First-principles data

amorphous InGaZnO4 with a low mass density of 5.24 g cm⁻³, Ga atom (neighbours O at 1.81, 1.82 and 1.85 Å; nearest metal Ga at 3.12 Å; 1.74 Å from the defect) with the most spin in its sphere at an O vacancy (charge +1; the missing O was bonded to 2 Ga and 2 Zn; nearest metals Ga at 1.7 Å, Ga at 1.9 Å, Zn at 2.5 Å, Zn at 3.3 Å and Zn at 3.7 Å) by LAK on r²SCAN geometries (remark: a learned potential made the glass; this form is never the stable one in HSE06) -> s-like net spin within the atom's PAW radius 0.053 electrons, atomic p spin population (PAW sphere) 0.075 electrons, d contribution to the atomic spin moment inside the PAW sphere 0.012 electrons
ZrCp2Cl2 adsorbed on α-cristobalite SiO2(101) with 4.9 single silanols per nm², molecular adsorbate, areal density 0.61 nm⁻² by RPBE-D3//r²SCAN+rVV10 (remark: the same calculation in r2SCAN+rVV10 missed its lab check) -> binding energy to the surface (negative if bound) -0.79 eV
bare W(110) surface, surface W atom (bonded to H and 10 W; level with the adsorbate-free surface's top heavy atom; one of 2 alike) beside reacted Mo(NMe2)4 (split into C8H22MoN4 (on W) and 2 × H (on W)), adsorption density 0.88 nm⁻² by r²SCAN on r²SCAN+rVV10 geometries (remark: other products may be lower) -> ground-state QTAIM charge of W 0.13 e, Bader charge on core-ionised W, counting the hole's positive charge -0.46 e
bare Ru(0001), inhibitor layer of butanethiol (bound by BuSH → C4H9S* + ½ H2), 1.57 nm² cell, 0.6 molecules per nm² by r²SCAN+rVV10 -> mean d(S-Ru) of the bonds to the surface 2.30 Å, mean fragment charge (Bader) for the largest adsorbed piece of a molecule -0.26 e, change in surface dipole moment per simulation cell from the uninhibited surface (positive when its positive end faces outward) 0.64 e Å
silicon (100) surface, 2×1 dimer reconstruction, with one hydrogen atom on each dimer atom, reaction Si-H* + SiH3Cl → Si-SiH2Cl* + H2, at a gas pressure of 10 Pa, in a 1.18 nm² simulation cell by transition-state theory on rev-vdW-DF2//r²SCAN+rVV10 (remark: this method missed its lab check on sticking probabilities; with estimated vibrations) -> base-10 logarithm of the unimolecular rate constant from the adsorbed state in s⁻¹ at 250 °C -5.7
OH-terminated amorphous HfO2 (6.7 OH nm⁻²), reaction O-H* + GeH4 → O-GeH3* + H2, at a gas pressure of 10 Pa, in a 1.19 nm² simulation cell by transition-state theory on ωB97M-V//r²SCAN+rVV10 (remark: r2SCAN+rVV10 missed its lab check on sticking probabilities; one patch of a glass that a learned potential made) -> Arrhenius parameter Ea for the rate constant from the adsorbed state at 250 °C 1.57 eV, base-10 logarithm of the unimolecular rate constant from the adsorbed state in s⁻¹ at 250 °C -4.8, log10 of the backward rate constant (s⁻¹) at 250 °C -1.3, log10 γ (γ = reaction probability per collision) at 250 °C -15.4
CH4 adsorbed on bare Mo(110), coverage 0.89 per nm², intact by r²SCAN+rVV10 (remark: this method missed its lab check) -> binding energy to the surface (negative if bound) -0.18 eV
SiHF2 adsorbed on Ni/Si-terminated NiSi(111) by optB88-vdW//rev-vdW-DF2 (remark: the same calculation in rev-vdW-DF2 missed its lab check) -> ΔEf (vs. HF(g), SiH4(g), H2(g)) -3.42 eV
gas-phase dissociative ionization e⁻ + AlMeBr → AlMe + Br⁺ + 2 e⁻ by PBE0-D3(BJ)//ωB97X-D3(BJ) (remark: not checked against measurements) -> thermodynamic energy threshold E_thr at 0 K 14.84 eV
β-Si3N4 (#176), platinum interstitial defect (Pt_i), charge 0, atom: N with 3 Si at 1.76 to 1.77 Å and 1 Pt at 2.37 Å, 2.4 Å from the defect by r²SCAN ΔSCF (remark: such values missed their lab check) -> N 1s binding energy shift with respect to the corresponding site in the pristine bulk 0.35 eV, N 1s core-level binding energy shift relative to the average over N sites in the perfect crystal 0.45 eV, initial-state term of ΔEB(N 1s) (defective minus perfect crystal, same site) 0.77 eV, screening contribution to the N 1s binding-energy shift with respect to the corresponding site in the pristine crystal -0.42 eV
hydroxylated α-Al2O3(0001) surface with 15.3 bridging OH groups per nm², surface O atom (bonded to 2 H and 2 Al; donating 3 H bonds to O; level with the adsorbate-free surface's top heavy atom) beside reacted hexafluoroacetylacetone (enol) (split into C5HF6O2 (with no bond to the surface) and H (on O)), adsorption density 0.73 nm⁻² by r²SCAN on r²SCAN+rVV10 geometries (remark: other products may be lower) -> ground-state QTAIM charge of O -1.48 e, Bader charge on core-ionised O, counting the hole's positive charge -0.98 e
methylated silica glass (SiCOH) with equal numbers of methyl groups and Si atoms (simulation cell Si22C22O33H66), one Ne atom, at the bottleneck in one periodic cell, closest contact 2.29 Å between Ne of the gas and H of the glass, opening centred 1.87 Å from the nearest atom of the undisturbed structure by transition-state theory on r²SCAN+rVV10 (remark: not checked against measurements; the glass is a bond-switching model; the gas only turns or shifts at the saddle; uncertain by an order of magnitude or more; a real film may be far more permeable) -> log₁₀[P/(mol m⁻¹ s⁻¹ Pa⁻¹)] (that cell, dilute gas, 25 °C) -13.8, log₁₀[P/(mol m⁻¹ s⁻¹ Pa⁻¹)] (that cell, dilute gas, 200 °C) -13.6, log₁₀[P/(mol m⁻¹ s⁻¹ Pa⁻¹)] (that cell, dilute gas, 400 °C) -13.5